Crystal	Space group	System	Theory	Calculated minimum direct band gap [eV]
trigonal Ga₂AlP₃	P3m1, #156	+1.2% [11-20]/[1-100] shear strain	HSE06@PBE	2.556
orthorhombic Ba₂SrHf₃O₉	Pmm2, #25	-	HSEsol	5.354
monoclinic Li₂HfWO₆	C2, #5	uniaxial [001] strain of +1.6%, laterally clamped	HSE06@PBE	5.360
orthorhombic Cd₃TeS₂	Cmc2₁, #36	ε_[100] = +3.6%, uniaxial	WC	0.725